## CH₃CH on the Si/Ti-terminated (0001) surface of Ti₅Si₃
rev-vdW-DF2 results
remark: this method missed its lab check; the program warned about an electronic state
formation energy referenced to gas-phase CH₄ and H₂: 0.39 eV